DFT results

| Formula | Symmetry | Case | Method | Remark | Result |
|---|---|---|---|---|---|
| Te | Pm-3m | (001) surface, 9.6 Å film | DFT (PBEsol) | - | near-Fermi-level density of states (DOS, window half-width ≈ 0.2 eV) 0.664 states/eV per atom |
| Pd₂Cu₃ | R3̄m | (101̄1) face, 4.7-Å-thick slab | DFT (PBE) | - | near-Fermi-level density of states (DOS, window half-width ≈ 0.2 eV) 0.830 states/eV per atom |
| Cu (copper) | Fm3̄m | (110) face, 6.3-Å-thick slab | LDA (VWN) | doubtful | near-Fermi-level density of states (DOS, window half-width ≈ 0.2 eV) 0.284 states/eV per atom |
| TaNbN | P3m1 | - | DFT (PBEsol) | - | near-Fermi-level density of states (DOS, window half-width ≈ 0.2 eV) 0.375 states/eV per atom; mean Fermi speed 6.503 10⁵ m/s; G_Hill 128.7 GPa; aggregate Young's modulus Y (VRH) 333.0 GPa; c11 459.9 GPa; c12 129.1 GPa |
| Fe₂Mn | I4/mmm | (001) face, 15.9-Å-thick slab | DFT (PBEsol) | doubtful | near-Fermi-level density of states (DOS, window half-width ≈ 0.2 eV) 1.175 states/eV per atom; spin polarization P close to the Fermi level -8.98 %; maximum site-projected spin moment 2.096 Bohr magnetons |
| Pt₃SSe₂Te₃ | P3m1 | isolated sheet, layer count 1 | PBE+D3(BJ) | doubtful | near-Fermi-level density of states (DOS, window half-width ≈ 0.2 eV) 0.259 states/eV per atom |
| Pt₂Sn₃ | P6₃/mmc | - | PW91 | - | near-Fermi-level density of states (DOS, window half-width ≈ 0.2 eV) 0.322 states/eV per atom |
| Zr4TiC5 | C2/m | (100) surface, 4.7 Å film | r2SCAN meta-GGA | - | near-Fermi-level density of states (DOS, window half-width ≈ 0.2 eV) 0.925 states/eV per atom |
| Hf₂Ni₂Al | P4/mbm | (100) face, 10.5-Å-thick slab | DFT-LDA | - | near-Fermi-level density of states (DOS, window half-width ≈ 0.2 eV) 0.818 states/eV per atom |
| Ta₂CS | - | (112̄0)-oriented film, ~8 Å thick, indexed on the ordered crystal's axes, outermost C replaced by Si | DFT (PBEsol) | - | near-Fermi-level density of states (DOS, window half-width ≈ 0.2 eV) 0.523 states/eV per atom |
| LiRhAl₂ | Fm3̄m | (110) face, 10.6-Å-thick slab | DFT (PBE) | - | near-Fermi-level density of states (DOS, window half-width ≈ 0.2 eV) 0.421 states/eV per atom |
| Fe₂NiNO | I4mm | (110) face, 7.9-Å-thick slab | DFT (PBE) | doubtful | near-Fermi-level density of states (DOS, window half-width ≈ 0.2 eV) 0.849 states/eV per atom |